orthorhombic CuNb2O6 was studied in Boltzmann equation in r2SCAN+U (remark: without scattering by spins), where its ratio of maximum to minimum directional lattice thermal conductivity at 300 K from the Boltzmann transport equation with r2SCAN+U equals 1.53, its r2SCAN+U BTE phonon thermal conductivity κ_ph in the direction of poorest heat conduction at 300 K equals 3.35 W/m·K and its r2SCAN+U direction-averaged lattice thermal conductivity κ_L at 300 K equals 4.47 W/m·K.